Calculated properties

formula & space group & system & theory & cell volume per atom [A^3/atom] \\
\hline
PdPtSi & P4/nmm & - & r²SCAN & 14.5 \\
HgCd₂Se₃ & P3m1 & - & GGA-PBEsol & 28.4 \\
ordered In₀.₅Ga₀.₅Sb & Pmn2₁ & - & PET-MAD-S 1.6 (machine-learned potential) & 31.9 \\
Sr3GeO5 & P-43m & - & r²SCAN+rVV10 & 16.5 \\
Ga₂AuAgBa & Imm2 & - & HSE & 23.6 \\
AuRh₂Zr & P4/mmm & - & TM & 15.8 \\
Al₂In₂NAs₃ & Amm2 & - & GGA-PBEsol & 21.6 \\
LaYBi2 & R-3m & +1% biaxial strain in the (10-10) plane & r²SCAN & 34.6 \\
Ga₃InSb₂As₂ & R3m & - & r²SCAN+D3(BJ) & 26.8 \\
Sr₄AsSe₂I & P2/m & - & HSE & 33.0 \\
Ni₂CdCa₂ & Immm & - & HSE & 20.9 \\
Y2S2Se & Immm & - & r²SCAN & 27.6 \\
Ga₄ScLa & P6/mmm & - & r²SCAN & 20.3 \\
W₂SO₅ & P4mm & - & HSE & 19.2 \\
Mo₄W₅ & I4/mmm & - & HSE & 15.6 \\
BaSrAgBi & F-43m & at 6 GPa & BLYP & 31.9 \\